At the harmonic transition-state theory on r2SCAN+rVV10//rev-vdW-DF2 level, the reaction CH3NHC* → CH3NC* + H* on Ni(111) (remark: the same calculation in rev-vdW-DF2 missed its lab check on barriers) shows a log10 of the forward rate constant in s⁻¹ (200 °C) of 1.0, a log10 of the forward rate constant in s⁻¹ (300 °C) of 3.0, a log10 of the forward rate constant in s⁻¹ (400 °C) of 4.4 and a log10 of the backward rate constant in s⁻¹ (300 °C, per site at unit coverages) of 1.6. According to rev-vdW-DF2//r2SCAN+rVV10, H2Se adsorbed on hydroxylated α-cristobalite SiO2(101) with 4.9 single Si–OH groups per nm² (molecular adsorption, coverage 0.61 nm⁻²) (remark: the same calculation in r2SCAN+rVV10 missed its lab check) has an adsorption energy (negative if bound) of -0.36 eV. At the r2SCAN + T-matrix and Boltzmann transport level, a substitutional copper impurity at the gallium site in β-gallium oxide (C2/m) (defect density 1e20 cm⁻³, oct. Ga site, charge state 0, 2S = 2) (remark: this method missed its lab check; leaves out scattering by the defect's spin or reorientation; the longest shear waves are probably too slow) shows a mean phonon-defect scattering rate (1 THz) of 0.066 ns⁻¹. According to DFT-r2SCAN, an O atom (bonded to 2 In, 1 Ga and 1 Zn; 3.02 Å from the defect) at an O vacancy holding one H (charge +1; as H on metal; the missing O was bonded to 2 In and 1 Ga; nearest metals Ga at 1.9 Å, In at 2.0 Å, In at 2.4 Å, Ga at 3.3 Å and Zn at 3.4 Å) in a-InGaZnO4 obtained at a quenching rate of 3 K ps⁻¹ (remark: such values missed their lab check; a learned potential made the glass) has a quadrupole coupling C_Q of ¹⁷O of -2.62 MHz and a field-gradient asymmetry η of 0.88. According to DFT-PBEsol, TiCu3 (Pmmn) (r2SCAN structure, axes a < c < b) has a mean Fermi velocity of 3.27 ×10⁵ m/s. At the B2GP-PLYP-D3(BJ)//ωB97X-D3(BJ) level, the gas-phase dissociative electron attachment e⁻ + PdCp(NH2) → Pd(NH2) + Cp⁻ (remark: not checked against measurements) shows a thermochemical threshold energy at 0 K of 0.77 eV. According to optB88-vdW//rev-vdW-DF2, AlH(CH3)2Br adsorbed on Al-terminated γ-TiAl(110) (remark: the same calculation in rev-vdW-DF2 missed its lab check; a bond is so stretched that an adsorbate may be little more than its pieces; some starts fell apart, so it may be short-lived) has a formation energy (against Al(s), HBr(g), CH4(g) and H2(g)) of -1.44 eV. At the RPBE//rev-vdW-DF2 level, the reaction Ru(PhEt)(chd)* → Ru(cyclo[C(CHCH3)CHCHCHCHCH])(chd)* + H* on Ru(0001) precovered with 7.5 O per nm² (1.59 nm² cell, PhEt: ethylbenzene, chd: 1,3-cyclohexadiene) (remark: any barrier to entering the layer is left out) shows an energy of the transition state relative to the gas-phase reactant of 1.51 eV. At the r2SCAN+rVV10 level, the reaction Mo(MeCp)(CO)2(NO) → O* + C8H7MoNO2* (Mo(MeCp)(CO)2(NO) = dicarbonyl(methylcyclopentadienyl)(nitrosyl)molybdenum) at a full inhibitor layer of butanethiol (bound by BuSH → C4H9S* + ½ H2; 5.9 per nm²), less one molecule per cell, on bare Mo(110) (1.54 nm² cell) (remark: not checked against measurements; the inhibitors move aside, over an unknown barrier; the top may be a constrained point on the way into the layer) shows a transition-state energy (relative to the separated reactants) of 0.41 eV and a shift of the transition-state energy by the inhibitor (inhibited less uninhibited surface, each at its best site) of 7.19 eV. According to rev-vdW-DF2, CH2CCHCCH* → CH2CCH* + CHC* on Al-terminated RuAl(100) has a C-C distance in the transition state (breaking bond) of 2.29 Å, a magnitude of the transition state's imaginary frequency (rigid slab) of 253 cm-1, a net Bader charge on the adsorbate in the transition state of -3.30 e and a zero-point correction to the forward barrier of -0.09 eV. At the HSE06+D3(BJ)//r2SCAN+rVV10 level, a single Mo adatom on Si(111), with one Cl on each top Si atom (remark: the same calculation in r2SCAN+rVV10 missed its lab check on metal adatoms) shows an adsorption energy from the free atom (negative if bound) of -3.207 eV. According to B2GP-PLYP-D3(BJ)//ωB97X-D3(BJ), gaseous Sb(CF3)2 (name: bis(trifluoromethyl)antimony) (remark: not checked against measurements) has a vertical ionization energy of 9.40 eV, an adiabatic ionization energy (the cation is rearranged) of 8.57 eV, a vertical electron affinity of 2.25 eV, an adiabatic electron affinity of 2.42 eV and an anion vertical detachment energy of 2.56 eV. At the transition-state theory on r2SCAN+rVV10 level, the reaction Hf(OtBu)4 → Hf(OtBu)3* + OtBu* (Hf(OtBu)4 = tetrakis(tert-butoxo)hafnium) on bare (001) face of TiSi2 in the C54 structure (Strukturbericht notation) (lateral cell area 1.57 nm², under 10 Pa of gas) (remark: this method missed its lab check on sticking probabilities; the saddle may be that of another motion; the slab has a lower form) shows a log10 of the prefactor of the reaction from the adsorbed state in s⁻¹ (250 °C) of 13.7 and a log10 of the rate constant of the reaction from the adsorbed state in s⁻¹ (250 °C) of 5.9. According to DFT (LDA), a rutile-type TiO2–SnO2 superlattice with (110) interfaces (period of 1 + 1 cation planes, relaxed to zero stress, space group Pm, axes a ≤ b referred to the ideal rutile cell) (remark: not checked against measurements; the cell is polar, so this may be a frozen ferroelectric's response; undoped rutile TiO2 comes out much too soft) has an ionic polarization from formal charges of 17.1 μC/cm². According to DFT-r2SCAN, silicon on the Ni sublattice at the Σ3 (111)[1-10] symmetric tilt grain boundary in NiAl with the CsCl structure (solute coverage 1.76 atoms/nm²) (remark: not checked against measurements) has a segregation energy from the same sort of site in bulk NiAl (negative if bound) (most stable site) of -1.30 eV. At the rev-vdW-DF2 level, the elementary step CH2C(O)O* + * → CH2CO* + O* on Pt(111) shows a C-O distance in the transition state (breaking bond) of 1.82 Å, a magnitude of the transition state's imaginary frequency (rigid slab) of 332 cm-1, a net Bader charge on the adsorbate in the transition state of -0.55 e and a zero-point correction to the forward barrier of -0.07 eV.